* CuCaAlSe3 (Cm): AM05 E_form -0.91 eV per atom
* Sc3Ni2Si4 (C2/m, #12): PBEsol E_form -0.89 eV per atom
* Ti4C2TeSe (P-6m2, #187): rVV10 (remark: doubtful: it includes the strain energy of another functional's geometry) E_form -0.86 eV per atom
* CSe2 (Pnma): LDA (remark: doubtful: it includes the strain energy of another functional's geometry) E_form 0.89 eV per atom
* Ni3Fe4 (I4/mmm, #139): r2SCAN (remark: doubtful: it includes the strain energy of another functional's geometry) E_form -0.01 eV per atom
* Hf2VC2N (Imm2): r2SCAN+SOC E_form -1.13 eV per atom
* C4H7N3S2 (P2_1/c, #14): SevenNet-0+D3(BJ) (machine-learned potential) (remark: doubtful: it relaxed to a cell whose proportions differ from the given one's by over 8%) E_form -0.10 eV per atom
* MgCo2O3 (C2/m): r2SCAN E_form -1.72 eV per atom
* Mn3Fe2Ni (I4/mmm, #139): r2SCAN E_form 0.06 eV per atom
* LaTaP2 (R-3m): RPA@r2SCAN (remark: doubtful: it includes the strain energy of another functional's geometry) E_form -1.10 eV per atom
* SnSe2 (P21/c): r2SCAN+D3(BJ) E_form -0.35 eV per atom; vs expt.: SnSe2 (P-3m1): formation enthalpy -124.7 kJ/mol, or -0.4308 eV/atom (298 K)
* TaIrCoCu (F-43m): vdW-DF2 (remark: doubtful: it includes the strain energy of another functional's geometry) E_form -0.17 eV per atom